Computed values

* monoclinic CsK2HSe2O8 in Cm: OFR2 (remark: doubtful: the cell and its end members may not have kept one structure) mixing energy relative to Cs3HSe2O8 and K3HSe2O8 in the C2/m structure 11.88 meV per atom
* Ir2AuZn3 in P2/m: r2SCAN Debye temperature ΘD from the average sound velocity 312.7 K
* BiNbO4 in C2/c, (010) surface, 5.6 Å film: HSE06 average nearest-neighbour interatomic distance 1.905 Å, film thickness (nucleus to nucleus) 4.777 Å, shortest interatomic contact 1.774 Å
* TaCrGa in C2/m, Mn substituting for Cr, 1 in 12: r²SCAN+rVV10 N(E) within ~0.4 eV of EF 0.684 states/eV per atom
* monoclinic LaZnHfAs3 in P21/m, neutral arsenic-on-zinc antisite defect (AsZn), simulation box of 24 atoms: HSE06 N(E) within ~0.4 eV of EF 0.158 states/eV per atom
* monoclinic Pd6In3Sn5 in Cm: r2SCAN N(E) within ~0.4 eV of EF 0.352 states/eV per atom, mixing energy relative to Pd3In4 and Pd3Sn4 in the C2/m structure -17.29 meV per atom
* rhombohedral ordered K0.5Na0.5SnCl3 in R3, neutral sodium-on-tin antisite defect (NaSn) (6-fold site), 30-atom supercell, referenced to the pure elements: LDA (remark: doubtful: it includes the strain energy of another functional's geometry) formation energy -0.97 eV
* tetragonal VCr8 in I4/mmm: HSE06 N(E) within ~0.4 eV of EF 0.406 states/eV per atom